Relaxed structures from a DFT study of Co on Al's site in ScAl7N8 (Cm)

They can include metastable forms and reference structures, such as a clean host or a free molecule. Learned potentials proposed many of the starting structures, and made any amorphous part.

A periodic cell (Al27CoN32Sc4, charge +1, net moment 3 μB), relaxed in DD-RSH-CAM with forces of up to 0.12 eV/Å left:
64
Lattice="-5.0116 6.3218 5.4805 5.0116 6.3218 -5.4805 -5.0257 6.3218 -5.484" pbc="T T T"
Al 0.01 11.043 -8.196
N -0.639 9.473 -7.407
Al -2.524 9.471 -7.318
Al -2.446 12.636 -7.298
N -0.536 12.636 -7.294
Al -2.524 15.801 -7.318
N 2.186 6.314 -5.467
Al -5.001 9.475 -5.462
N -3.052 9.48 -5.466
Sc 0 9.475 -5.478
N 2.064 9.466 -5.474
N -2.971 12.636 -5.482
Al -5 15.798 -5.462
N -3.052 15.792 -5.466
Al -2.497 7.943 -4.491
N -5.573 7.957 -4.502
Al 2.585 7.952 -4.501
N -5.613 10.954 -4.507
Al -2.471 11.075 -4.549
N -0.59 11.143 -4.497
Al -2.471 14.197 -4.549
N -5.613 14.319 -4.507
N -5.573 17.315 -4.502
N -0.622 7.855 -4.439
Al -4.986 11.005 -2.764
Al -4.986 14.267 -2.764
N -3.098 4.716 -2.703
N 1.945 4.745 -2.719
Al 0.039 4.753 -2.707
Al -5.001 7.908 -2.715
N -3.098 7.912 -2.703
Al 0.039 7.875 -2.707
N 1.945 7.884 -2.719
N -3.081 11.041 -2.732
Al 0.012 11.063 -2.739
N -3.081 14.232 -2.732
N -0.624 6.314 -1.924
N -5.651 9.478 -1.927
Al -7.496 12.636 -1.918
N -5.57 12.636 -1.928
Al -2.498 12.636 -1.9
N -0.611 12.636 -1.906
Al -2.436 3.149 -1.816
N -0.526 3.15 -1.817
Al -2.512 6.314 -1.835
Al -2.436 9.48 -1.817
N -0.526 9.478 -1.817
Al -4.988 6.314 0.035
N -3.03 6.314 0.02
Sc -0.012 6.314 0.008
Sc -5.012 9.476 0.003
N -2.948 9.484 0.006
Sc -9.935 12.636 -0.007
N -7.815 12.636 -0.014
Co -5.495 12.636 -0.044
Al -2.466 4.717 0.936
Al -2.466 7.911 0.936
N -5.602 7.808 0.983
Al -7.508 11.008 0.989
Al -2.427 10.998 0.979
N -5.634 11.095 1.041
N -3.092 4.738 2.745
Al -4.999 7.887 2.741
N -3.092 7.89 2.745

A periodic cell (Al27CoN32Sc4, charge +1, net moment 3 μB), relaxed in DD-RSH-CAM:
64
Lattice="-5.0116 6.3218 5.4805 5.0116 6.3218 -5.4805 -5.0257 6.3218 -5.484" pbc="T T T"
Al 0.006 11.041 -8.198
N -0.628 9.472 -7.401
Al -2.51 9.466 -7.324
Al -2.438 12.643 -7.301
N -0.533 12.642 -7.302
N 2.058 6.318 -5.479
Co 0.036 6.388 -5.538
N -3.028 9.472 -5.467
Sc -0.021 9.473 -5.472
N 2.042 9.472 -5.48
Sc -5.032 12.644 -5.464
N -2.963 12.642 -5.481
Al -4.996 15.803 -5.461
N -3.021 15.805 -5.467
Al -4.985 9.473 -5.45
N -0.608 7.765 -4.461
Al -2.512 7.872 -4.53
Al 2.567 7.923 -4.532
N -5.591 7.994 -4.487
N -5.608 10.961 -4.513
Al -2.462 11.075 -4.544
N -0.58 11.151 -4.508
Al -2.459 14.203 -4.544
N -5.616 14.323 -4.513
N -5.581 17.291 -4.493
Al -4.979 11.021 -2.767
Al -4.986 14.261 -2.765
N -3.103 4.723 -2.705
N 1.946 4.745 -2.725
Al -4.989 7.912 -2.726
N -3.083 7.907 -2.719
Al 0.04 7.873 -2.702
N 1.941 7.883 -2.722
N -3.076 11.042 -2.737
Al 0.032 11.077 -2.746
N -3.078 14.236 -2.74
Al 0.062 4.75 -2.635
N -0.615 12.642 -1.963
N -0.627 6.31 -1.923
Al -7.528 9.48 -1.852
N -5.631 9.479 -1.916
N -5.545 12.631 -1.898
Al -2.495 12.639 -1.872
N -0.526 3.149 -1.826
Al -2.449 3.151 -1.822
Al -2.523 6.317 -1.832
Al -2.443 9.481 -1.83
N -0.525 9.479 -1.825
Al -7.475 12.635 -1.844
Al -4.98 6.328 0.024
N -3.028 6.321 0.019
Sc -5.037 9.532 -0.003
N -2.984 9.496 -0.001
N -7.993 12.636 -0.01
Sc -0.043 12.648 -0.018
Al -2.468 4.719 0.939
Al -2.475 7.921 0.938
Al -2.438 11.045 0.943
N -5.58 7.85 0.959
Al -7.615 11.077 0.962
N -5.676 11.225 1.079
Al -4.976 7.878 2.731
N -3.071 4.744 2.753
N -3.073 7.886 2.752

A periodic cell (Al27CoN32Sc4, charge +3, net moment 3 μB), relaxed in DD-RSH-CAM with forces of up to 0.26 eV/Å left:
64
Lattice="-5.0116 6.3218 5.4805 5.0116 6.3218 -5.4805 -5.0257 6.3218 -5.484" pbc="T T T"
Al -0.002 11.04 -8.184
N -0.625 9.466 -7.388
Al -2.506 9.458 -7.31
Al -2.425 12.643 -7.288
N -0.525 12.643 -7.286
N 2.188 6.321 -5.465
Al -4.983 9.48 -5.45
N -3.018 9.468 -5.455
Sc -0.039 9.463 -5.469
N 2.017 9.475 -5.468
N -3.008 12.643 -5.488
Al -4.983 15.806 -5.45
N -3.018 15.818 -5.455
Al -2.598 7.876 -4.504
N -5.581 7.996 -4.483
Al 2.594 7.981 -4.497
N -5.609 10.983 -4.52
Al -2.476 11.082 -4.547
N -0.585 11.135 -4.504
Al -2.476 14.204 -4.547
N -5.609 14.303 -4.52
N -5.581 17.29 -4.483
N -0.646 7.706 -4.394
Al -4.976 11.01 -2.774
Al -4.976 14.276 -2.774
N -3.112 4.719 -2.702
Al 0.097 4.683 -2.668
N 1.955 4.743 -2.708
Al -5.013 7.923 -2.704
N -3.112 7.923 -2.702
N 1.955 7.899 -2.708
Al 0.097 7.958 -2.668
N -3.084 11.048 -2.737
Al 0.024 11.084 -2.739
N -3.084 14.237 -2.737
N -0.672 6.321 -2.061
N -5.636 9.498 -1.907
N -5.564 12.643 -1.877
Al -2.492 12.643 -1.927
N -0.624 12.643 -1.935
Al -2.46 3.15 -1.814
N -0.533 3.153 -1.812
Al -2.638 6.321 -1.84
Al -7.517 9.506 -1.829
Al -2.46 9.492 -1.814
N -0.532 9.489 -1.812
Al -7.521 12.643 -1.85
Co -5.151 12.643 -0.087
Al -4.986 6.321 0.041
N -3.011 6.321 0.015
Sc -0.04 6.321 -0.019
Sc -5.051 9.501 0.012
N -2.995 9.489 0.012
N -7.989 12.643 -0.005
Sc -0.02 12.643 -0.002
Al -2.48 4.724 0.947
Al -2.48 7.918 0.947
N -5.597 7.829 0.976
Al -2.417 10.982 0.983
Al -7.61 11.088 0.976
N -5.658 11.258 1.086
Al -4.987 7.88 2.741
N -3.081 4.75 2.756
N -3.081 7.891 2.756

A periodic cell (Al27CoN32Sc4, charge +3, net moment 1 μB), relaxed in DD-RSH-CAM with forces of up to 0.14 eV/Å left:
64
Lattice="-5.0116 6.3218 5.4805 5.0116 6.3218 -5.4805 -5.0257 6.3218 -5.484" pbc="T T T"
Al -0.01 11.045 -8.19
N -0.626 9.466 -7.391
Al -2.507 9.452 -7.308
Al -2.423 12.643 -7.285
N -0.526 12.643 -7.284
N 2.064 6.321 -5.465
N -3.019 9.465 -5.453
Sc -0.029 9.464 -5.469
N 2.023 9.473 -5.468
N -3.008 12.643 -5.486
N -3.018 15.821 -5.453
Al -4.991 9.472 -5.449
Al -4.991 15.814 -5.449
Al -2.564 7.894 -4.492
N -5.596 7.972 -4.496
Al 2.57 7.969 -4.497
N -5.609 10.975 -4.523
Al -2.475 11.082 -4.547
N -0.585 11.137 -4.503
Al -2.475 14.204 -4.547
N -5.609 14.31 -4.523
N -5.596 17.314 -4.496
N -0.621 7.726 -4.377
Al -4.97 11.003 -2.781
Al -4.97 14.283 -2.781
N -3.117 4.721 -2.705
Al 0.105 4.684 -2.658
N 1.962 4.74 -2.697
Al -5.021 7.919 -2.71
N -3.117 7.92 -2.705
N 1.962 7.901 -2.697
Al 0.105 7.958 -2.658
N -3.082 11.042 -2.74
Al 0.012 11.084 -2.735
N -3.082 14.244 -2.74
N -0.674 6.321 -2.057
N -5.637 9.498 -1.91
Al -7.502 12.643 -1.875
N -5.537 12.643 -1.909
Al -2.524 12.643 -1.924
N -0.645 12.643 -1.909
Al -2.461 3.154 -1.814
N -0.534 3.152 -1.809
Al -2.631 6.321 -1.841
Al -7.519 9.512 -1.827
Al -2.461 9.488 -1.814
N -0.534 9.489 -1.809
Co -5.229 12.643 -0.105
Al -4.981 6.321 0.04
N -3.008 6.321 0.017
Sc -0.041 6.321 -0.016
Sc -5.04 9.5 0.011
N -2.989 9.49 0.013
Sc -9.991 12.643 -0.01
N -7.894 12.643 -0.007
Al -2.479 4.722 0.943
Al -2.479 7.92 0.943
N -5.596 7.827 0.977
Al -2.441 10.995 0.983
Al -7.576 11.07 0.989
N -5.633 11.237 1.104
Al -5 7.88 2.745
N -3.086 4.757 2.755
N -3.086 7.885 2.755

A periodic cell (Al27CoN32Sc4, charge +2, net moment 2 μB), relaxed in HSE06:
64
Lattice="-5.0116 6.3218 5.4805 5.0116 6.3218 -5.4805 -5.0257 6.3218 -5.484" pbc="T T T"
Al 0.003 11.059 -8.19
N -0.633 9.485 -7.393
Al -2.522 9.477 -7.315
Al -2.441 12.642 -7.29
N -0.538 12.643 -7.289
N 2.121 6.322 -5.469
Al -5.004 9.479 -5.463
N -3.041 9.474 -5.459
Sc -0.012 9.453 -5.473
N 2.041 9.469 -5.474
N -2.974 12.642 -5.477
Al -5.002 15.808 -5.461
N -3.039 15.811 -5.459
Sc -5.041 12.641 -5.447
Al -2.542 7.924 -4.489
Al 2.569 7.946 -4.507
N -5.58 7.959 -4.506
N -5.622 10.952 -4.498
Al -2.47 11.081 -4.547
N -0.584 11.13 -4.506
Al -2.47 14.204 -4.547
N -5.621 14.333 -4.5
N -5.581 17.328 -4.505
N -0.627 7.741 -4.431
Al -4.972 10.988 -2.767
Al -4.973 14.297 -2.767
N -3.102 4.73 -2.7
Al 0.058 4.78 -2.662
N 1.947 4.752 -2.714
Al -5.009 7.904 -2.71
N -3.101 7.913 -2.703
Al 0.059 7.862 -2.662
N 1.947 7.889 -2.713
N -3.081 11.044 -2.733
Al 0.009 11.067 -2.741
N -3.082 14.241 -2.734
N -0.628 6.321 -1.897
N -5.644 9.478 -1.913
Al -7.515 12.644 -1.917
N -5.565 12.643 -1.901
Al -2.517 12.643 -1.891
N -0.625 12.642 -1.913
Al -2.45 3.158 -1.816
N -0.533 3.169 -1.832
Al -2.521 6.322 -1.817
Al -7.533 9.486 -1.835
Al -2.448 9.482 -1.817
N -0.531 9.472 -1.83
Co -5.482 12.647 -0.074
Al -4.986 6.322 0.033
N -3.035 6.321 0.03
Sc -5.022 9.514 0.006
N -2.969 9.495 0.006
Sc -9.954 12.643 -0.02
N -7.823 12.643 -0.023
Al -2.482 4.721 0.938
Al -2.481 7.921 0.937
N -5.595 7.836 0.974
Al -7.555 11.04 0.995
Al -2.443 11.019 0.973
N -5.642 11.219 1.052
Al -5.002 7.895 2.739
N -3.091 4.744 2.754
N -3.091 7.898 2.752

A periodic cell (Al27CoN32Sc4, charge +1, net moment 3 μB), relaxed in HSE06 with forces of up to 0.15 eV/Å left:
64
Lattice="-5.0116 6.3218 5.4805 5.0116 6.3218 -5.4805 -5.0257 6.3218 -5.484" pbc="T T T"
Al 0.01 11.046 -8.197
N -0.639 9.476 -7.407
Al -2.523 9.472 -7.317
Al -2.446 12.636 -7.301
N -0.535 12.636 -7.293
Al -2.523 15.801 -7.317
N 2.158 6.314 -5.471
Al -5.002 9.473 -5.463
N -3.054 9.477 -5.466
Sc -0.001 9.454 -5.479
N 2.062 9.467 -5.473
N -2.97 12.636 -5.483
Al -5.002 15.799 -5.463
N -3.054 15.795 -5.466
Al -2.471 11.073 -4.552
Al -2.47 14.2 -4.552
Al -2.498 7.94 -4.492
Al 2.574 7.939 -4.51
N -5.576 7.954 -4.504
N -5.612 10.953 -4.504
N -0.586 11.134 -4.503
N -5.612 14.319 -4.504
N -5.576 17.318 -4.504
N -0.624 7.838 -4.434
Al -4.98 11.002 -2.759
Al -4.98 14.271 -2.759
N -3.097 4.718 -2.703
N 1.949 4.744 -2.719
Al 0.045 4.758 -2.702
Al -5.002 7.905 -2.716
N -3.097 7.911 -2.703
Al 0.045 7.871 -2.702
N 1.949 7.884 -2.719
N -3.075 11.04 -2.735
Al 0.013 11.061 -2.741
N -3.075 14.232 -2.735
N -0.625 6.314 -1.919
N -5.65 9.474 -1.926
Al -7.491 12.636 -1.912
N -5.566 12.636 -1.935
Al -2.503 12.636 -1.889
N -0.611 12.636 -1.909
Al -2.439 3.148 -1.815
N -0.526 3.153 -1.819
Al -2.514 6.314 -1.829
Al -2.439 9.48 -1.815
N -0.526 9.475 -1.819
Co -5.482 12.636 -0.057
Al -4.987 6.314 0.034
N -3.031 6.314 0.025
Sc -0.011 6.314 0.013
Sc -5.012 9.497 0.002
N -2.95 9.484 0.007
Sc -9.938 12.636 -0.01
N -7.81 12.636 -0.011
Al -2.468 4.717 0.938
Al -2.468 7.912 0.938
N -5.598 7.816 0.978
Al -7.51 11.01 0.988
Al -2.438 11.011 0.971
N -5.636 11.112 1.047
N -3.09 4.74 2.749
Al -4.999 7.89 2.74
N -3.09 7.888 2.749

A periodic cell (Al27CoN32Sc4, charge +2), relaxed in DD-RSH-CAM with forces of up to 0.19 eV/Å left:
64
Lattice="-5.0116 6.3218 5.4805 5.0116 6.3218 -5.4805 -5.0257 6.3218 -5.484" pbc="T T T"
Al 0.009 11.056 -8.216
N -0.634 9.498 -7.402
Al -2.524 9.48 -7.318
Al -2.436 12.643 -7.292
N -0.53 12.643 -7.304
Al -2.523 15.806 -7.318
N 1.839 6.321 -5.455
Al -5.007 9.486 -5.451
N -3.029 9.468 -5.457
Sc -0.012 9.499 -5.492
N 2.043 9.492 -5.482
Sc -5.04 12.642 -5.465
N -2.971 12.643 -5.476
N -3.029 15.817 -5.457
Co 0.015 6.321 -5.439
Al -5.007 15.8 -5.45
N -0.554 7.696 -4.55
Al -2.535 7.868 -4.547
N -5.633 7.981 -4.507
Al 2.533 7.965 -4.509
N -5.614 10.977 -4.472
Al -2.474 11.079 -4.537
N -0.588 11.143 -4.492
Al -2.473 14.207 -4.537
N -5.614 14.308 -4.472
N -5.633 17.305 -4.506
N -3.078 4.732 -2.743
Al 0.053 4.786 -2.687
N 1.933 4.754 -2.717
Al -5.003 7.907 -2.736
N -3.078 7.91 -2.742
Al 0.053 7.856 -2.688
N 1.933 7.888 -2.717
Al -4.974 10.99 -2.733
N -3.09 11.04 -2.722
Al 0.015 11.083 -2.73
N -3.089 14.245 -2.722
Al -4.974 14.297 -2.733
N -0.634 6.321 -1.926
N -5.645 9.465 -1.922
Al -2.544 12.643 -1.889
N -0.667 12.643 -1.916
Al -2.443 3.173 -1.829
N -0.527 3.179 -1.84
Al -2.525 6.321 -1.837
Al -2.442 9.47 -1.829
N -0.526 9.462 -1.84
Al -7.508 12.642 -1.813
N -5.518 12.643 -1.703
Al -4.986 6.321 0.031
N -3.032 6.322 0.018
Sc -5.024 9.465 -0.011
N -2.969 9.471 -0.002
N -7.997 12.643 -0.005
Sc -0.009 12.643 -0.005
Al -7.547 11.096 0.933
N -5.566 11.267 0.931
Al -2.477 4.737 0.952
N -5.599 7.82 0.988
Al -2.477 7.905 0.953
Al -2.479 10.998 0.972
N -3.076 4.76 2.771
Al -4.996 7.88 2.751
N -3.075 7.881 2.772

A periodic cell (Al27CoN32Sc4, charge +2, net moment 2 μB), relaxed in DD-RSH-CAM with forces of up to 0.43 eV/Å left:
64
Lattice="-5.0116 6.3218 5.4805 5.0116 6.3218 -5.4805 -5.0257 6.3218 -5.484" pbc="T T T"
Al 0.008 11.056 -8.189
N -0.629 9.479 -7.387
Al -2.525 9.478 -7.321
Al -2.443 12.642 -7.29
N -0.541 12.643 -7.287
N -2.781 6.327 -5.483
N 2.13 6.318 -5.468
Sc -0.026 9.445 -5.472
Al -5.008 9.484 -5.466
N -3.039 9.484 -5.463
N 2.023 9.463 -5.468
N -2.992 12.643 -5.482
N -3.051 15.809 -5.462
Al -5.001 15.815 -5.442
Al -2.594 7.948 -4.478
N -5.568 7.958 -4.509
Al 2.589 7.955 -4.504
N -5.624 10.958 -4.515
Al -2.475 11.09 -4.549
N -0.584 11.119 -4.508
Al -2.477 14.203 -4.549
N -5.614 14.325 -4.511
N -5.585 17.331 -4.494
N -0.671 7.796 -4.343
Al -4.985 11.014 -2.774
Al -4.975 14.276 -2.772
N -3.097 4.727 -2.708
Al 0.05 4.753 -2.708
N 1.946 4.754 -2.713
Al -5.021 7.915 -2.708
N -3.121 7.926 -2.69
N 1.958 7.905 -2.715
N -3.083 11.051 -2.739
Al 0.011 11.085 -2.737
N -3.081 14.245 -2.735
Al 0.084 7.934 -2.616
N -0.635 6.345 -1.976
N -5.65 9.495 -1.924
Al -2.515 12.647 -1.901
N -0.626 12.645 -1.899
Al -7.49 12.654 -1.915
N -5.564 12.654 -1.937
Al -2.449 3.157 -1.815
N -0.535 3.167 -1.815
Al -2.538 6.326 -1.839
Al -7.528 9.506 -1.83
Al -2.451 9.497 -1.81
N -0.533 9.508 -1.802
Co -5.446 12.557 -0.067
Al -4.984 6.311 0.035
N -3.025 6.318 0.019
Sc -0.033 6.32 -0.001
Sc -5.015 9.459 0.001
N -2.957 9.488 0.012
Sc -9.934 12.634 -0.014
Al -2.483 4.72 0.94
Al -2.471 7.917 0.94
N -5.607 7.799 0.987
Al -7.513 11.019 0.991
Al -2.439 11.004 0.981
N -5.62 11.109 1.034
Al -5.007 7.893 2.747
N -3.095 4.758 2.754
N -3.095 7.901 2.752
